Calculated properties

At the rev-vdW-DF2 level, cubic GeBr₄ (I4̄3m) shows a net magnetic moment of 0.00 μB per atom.

At the r²SCAN level, Li2Mn2OSe2 (I4/mmm) shows a net magnetic moment of 0.00 μB per atom.

According to r2SCANh, monoclinic HfLuSbO₆ (P2) has a net magnetic moment of 0.00 μB per atom.

At the r2SCAN+rVV10 level, monoclinic CrNaP₂S₆ (C2/c) shows a net magnetic moment of 0.00 μB per atom.

At the r2SCAN+U level, Ca6Fe17O32 (Cm) (remark: the magnetic order is undecided) shows a net magnetic moment of 0.44 μB per atom.

At the r²SCAN level, orthorhombic AlGaCs₂H₄ (Pmc2₁) shows a net magnetic moment of 0.00 μB per atom.

According to r²SCAN, hexagonal Rh₂Eu₃LaSi₆ (P6/mmm) has a net magnetic moment of 0.00 μB per atom.

According to r²SCAN, cubic perovskite CrSrO₃ (Pm3̄m) has a net magnetic moment of 0.00 μB per atom.

According to r²SCAN, tetragonal Fe₄LiAs₄ (P4mm) has a net magnetic moment of 0.00 μB per atom.

At the r2SCAN+U level, monoclinic V₃KO₅ (P2₁) shows a net magnetic moment of 0.00 μB per atom.

At the r²SCAN level, Rb2BeP2 (Cmc21) shows a net magnetic moment of 0.00 μB per atom.

According to r²SCAN, monoclinic Ir₂SbAsTe₂ (Pc) has a net magnetic moment of 0.00 μB per atom.

At the PBE level, tetragonal OsK₂O₄ (I4/mmm) shows a net magnetic moment of 0.16 μB per atom.

According to r²SCAN, monoclinic AlGaCdTe₄ (Pc) has a net magnetic moment of 0.00 μB per atom.

According to r2SCAN+U, monoclinic RuFeLiO₄ (Cm) has a net magnetic moment of 0.29 μB per atom.

According to PBE, AlB2-type VB₂ has a net magnetic moment of 0.00 μB per atom.

At the HSE06+D3 level, trigonal Nb₃TeI₇ (P3m1) shows a net magnetic moment of 0.00 μB per atom.

According to r2SCAN+rVV10, triclinic LiTaNbO₆H (P1) has a net magnetic moment of 0.00 μB per atom.

According to r²SCAN, half-Heusler AgMgSb has a net magnetic moment of 0.00 μB per atom.

At the r²SCAN level, trigonal Pd₃FeHg₂Se₆ (P3̄m1) shows a net magnetic moment of 0.00 μB per atom.

According to r²SCAN, orthorhombic AlNi₃Er₃Si₂ (Amm2) (remark: 4f moments left out) has a net magnetic moment of 0.00 μB per atom.

At the r2SCAN+rVV10 level, rhombohedral SiNF₇ (R3m) shows a net magnetic moment of 0.00 μB per atom.

According to r²SCAN, tetragonal Mn₂ZnN₂ (I4/mmm) has a net magnetic moment of 0.00 μB per atom.

At the r²SCAN level, perovskite-type Rh₃DyB (remark: 4f moments left out; the magnetic order is undecided) shows a net magnetic moment of 0.11 μB per atom.

At the r²SCAN level, tetragonal RbO₄ (I4̄2m) (remark: the magnetic order is undecided) shows a net magnetic moment of 0.20 μB per atom.

At the r²SCAN level, hexagonal Re₂Hf₃Si₃C (P6₃/mcm) shows a net magnetic moment of 0.00 μB per atom.

According to r²SCAN, Ru2MnSb (Fm-3m) has a net magnetic moment of 0.00 μB per atom.

According to PBE, Cu3Au-type Ir₃Zr has a net magnetic moment of 0.00 μB per atom.

At the r2SCAN+rVV10 level, CuBr (P-3m1) shows a net magnetic moment of 0.00 μB per atom.

According to r2SCAN+rVV10, Rb3GdCl6 (R-3c) (remark: the magnetic order is undecided) has a net magnetic moment of 0.70 μB per atom.

At the PBE level, rhombohedral La₂OS (R3̄m) shows a net magnetic moment of 0.00 μB per atom.

At the r²SCAN level, orthorhombic CaSr₂Br₆ (Pnnm) shows a net magnetic moment of 0.00 μB per atom.